At the DFT-r2SCAN level, Mn5S2Te3 [R3m, no. 160] (remark: not the ground state) shows a largest spin moment on one atom of 4.595 μB.
According to MACE-MPA-0 (machine-learned potential), Pb2AlTaO6 [R-3, no. 148] (remark: without LO-TO splitting) has a highest zone-center phonon of 765 cm⁻¹.
At the revPBE0 level, stannite Cu2CdSnTe4 (+0.8% uniaxial strain along [001]) shows a computed band gap of 1.36 eV.
At the GFN1-xTB (tight binding) level, zirconium triselenide [P21/m, no. 11] (-1% uniaxial strain along [010]) shows a lowest optical phonon at the zone centre (negative if imaginary) of 47.83 cm⁻¹.
According to DFT-PBEsol, ZnTl2SnAs4 [I-42m, no. 121] has a lowest optical phonon at the zone centre (negative if imaginary) of 38.60 cm⁻¹.
According to DFT-PBEsol, VCu3 [Pm-3m, no. 221] (remark: without LO-TO splitting) has a highest zone-center phonon of 260 cm⁻¹.
According to SOGGA, WZnAl2 [I-4m2, no. 119] (+1% biaxial strain in the (001) plane) has a density of states within about 0.2 eV of the Fermi level of 0.142 states/eV per atom, an energy relative to the unstrained cell of 3.156 meV/atom and a mean in-plane stress, positive in tension of 3.606 GPa.
According to PET-OMAD-S (machine-learned potential), BiGaF6 [R-3, no. 148] (+1% biaxial strain in the (11-20) plane) (remark: without LO-TO splitting) has a highest zone-center phonon of 576 cm⁻¹.
According to optB86b-vdW, LaAg3Ga [I4mm] has a computed band gap of 0.00 eV.
At the RPA@r2SCAN level, AgScS2 [P3m1, no. 156] shows a formation energy of -1.47 eV per atom.
At the rMS-RPBEl level, TaSi5Mo2Ru4 [I4/mmm] shows a formation energy of -0.45 eV per atom.
According to r2SCAN+rVV10, Ge3S2Se4 [P-3m1, no. 164] has a lowest optical phonon at the zone centre (negative if imaginary) of 19.63 cm⁻¹.